Simulation summary

ωB97M-V//r2SCAN+rVV10 predicts that SiH$_2$I$_2$ on β-Ga$_2$O$_3$(010) with a fluorinated surface of 2.9 terminal and 8.7 bridging F per nm² (molecular adsorption, coverage 0.73 nm⁻²) (remark: not checked against measurements; the surface is metastable, as it has a lower form; at best metastable, as a reacted form is lower in r2SCAN+rVV10) has an adsorption energy (negative if bound) of -1.09 eV. rev-vdW-DF2//PBE0-D3(BJ) gives the gas-phase reaction MoHCp(CO)3 → MoCp(CO)3 + H (remark: not checked against measurements) a reaction enthalpy at 298 K of 286.2 kJ/mol. ωB97M-V/SMD//B3LYP-D4 with no outer waters and a literature proton hydration energy gives the aqueous equilibrium [Zn(HSO4)(H2O)5]⁺ ⇌ [Zn(SO4)(H2O)5] + H⁺ (ligand, in any protonation state: sulfate) (remark: this method missed its lab check; the method's mean absolute error on like measurements is 4.1 log units) a pKa at 25 °C of -3.6 and a standard Gibbs energy of reaction at 25 °C of -20.5 kJ/mol. r2SCAN predicts that a Zn atom (bonded to 4 O at 1.91 to 2.05 Å) in amorphous InGaZnO4 of low density (5.53 g/cm³) (defect-free, quenched sample 7) (remark: such values missed their lab check; a learned potential made the glass) has a quadrupole coupling C_Q of ⁶⁷Zn of 21.9 MHz and a field-gradient asymmetry η of 0.28. LDA on r2SCAN+rVV10 geometries gives a shorted capacitor of monoclinic (P21/c) Hf0.5Zr0.5O2 (001) between Ru(0001) electrodes (8 cation planes thick, ordered alloy, clamped to the polar phase's lattice, twofold axis a along the polar phase's long axis, hcp Ru strained to fit the film, abrupt single-domain model) (remark: not checked against measurements; the electrode is strained by up to 5.9%) an energy relative to the same capacitor with a polar film of -26 meV per formula unit and a part of the energy relative to the polar capacitor that comes from the two interfaces and the field of 0.15 J/m². r2SCAN on r2SCAN+rVV10 geometries gives the reaction Al-O + H2O → Al-OH + H-O of one molecule with one Al-O bond in amorphous Al2O3 (at one 1.95 Å bond picked as typical, with the attacked Al bonded to 5 O, and the leaving O to 3 Al at angles of 98° and 121° to the bond) (remark: the same calculation in r2SCAN+rVV10 missed its lab check on reaction energies; a learned potential made the glass; other bonds change too; the search is unsure in glasses with a metal; includes a lasting rearrangement of the glass) a reaction energy (from the free gas and the empty glass, negative if favourable) of 1.09 eV. transition-state theory on PBE0-D3(BJ) on r2SCAN+rVV10 geometries gives one N2 molecule in hydrogenated amorphous SiCN with 39 atomic percent hydrogen (simulated as Si$_{36}$N$_{22}$C$_{28}$H$_{54}$) (remark: not checked against measurements; the glass is a bond-switching model; uncertain by an order of magnitude or more; a real film may be far more permeable; in some cells the top is approximate, as no saddle converged, or a lower path may be missing) a log10 of the permeability in mol/(m s Pa) (dilute gas, 25 °C, median over 5 cells) of -23.5, a log10 of the permeability in mol/(m s Pa) (dilute gas, 200 °C, median over 5 cells) of -20.3 and a log10 of the permeability in mol/(m s Pa) (dilute gas, 400 °C, median over 5 cells) of -18.6. PBEsol ΔSCF on r2SCAN+rVV10 geometries gives a Cl atom (bonded to Si of the surface) of reacted SiHCl3 (split into Cl2H2OSi (with OH from the slab, with no bond to the surface) and Cl (on Si)) on Si(100)-(2×1), with one OH and one H on each dimer, and every OH on the same side of the row (coverage 0.85 per nm²) (remark: not checked against measurements; other products may be lower) a core-level Cl 2p3/2 binding-energy shift (relative to Cl bonded to Si in gaseous SiHCl3) of -3.06 eV. rev-vdW-DF2//r2SCAN+rVV10 predicts that the reaction O-H* + GeCl4 → O-GeCl3* + HCl on amorphous Si$_2$N$_2$O surface model with NH$_2$, OH and NH groups at respective areal densities of 1.7, 3.4 and 3.4 nm⁻² (1.18 nm² supercell) (remark: r2SCAN+rVV10 missed its lab check on barriers; its edge-sharing tetrahedra may be unusually reactive; one patch of a glass that a learned potential made; the slab has a lower form) has a transition-state energy (relative to the separated reactants) of 0.09 eV. RPBE//r2SCAN+rVV10 predicts that the etch step (*NH)SiF3 + H2O(g) → *NH2 + SiF3(OH)(g) (H2O breaking the last Si-N back bond) on hydroxylated (101) face of α-cristobalite (SiO$_2$) bearing 4.9 Q³ silanols per nm² (1.63 nm² surface cell) (remark: not checked against measurements) has an adsorption energy before reaction (negative if bound) of -0.49 eV, a reaction energy (from the separated reactants to the separated products) of -0.43 eV, a reaction energy (from the separated reactants to the separated products, at the best site found) of -0.50 eV and a reaction energy (from the separated reactants to the adsorbed products, before desorption) of -0.90 eV. r2SCAN predicts that an In atom (bonded to 5 O; to 6 O without the defect; 2.22 Å from the defect) at an O vacancy (charge +2; the missing O was bonded to 2 In and 1 Zn; nearest metals In at 2.2 Å, In at 2.5 Å, Zn at 2.7 Å, Ga at 3.4 Å and Ga at 3.5 Å) in amorphous 1:3:2 indium-gallium-zinc oxide (remark: not checked against measurements; a learned potential made the glass; includes a lasting rearrangement of the glass; without the cell's charged background, about 0.2 eV higher per unit of positive charge; with the core hole its sign may differ) has an initial-state In 1s binding-energy shift (relative to its element's mean in the defect-free film) of 0.49 eV and an initial-state In 1s binding-energy shift (relative to the same atom without the defect) of 0.48 eV. ωB97M-V with measured sublimation enthalpies and rev-vdW-DF2's formation energy of the solid gives the reaction TiCl4(g) + 7/6 Al(CH3)3(g) → TiAl(s) + 1/6 AlCl3(g) + 7/2 CH3Cl(g) (remark: this method missed its lab check) a reaction enthalpy at 298 K of 3.48 eV.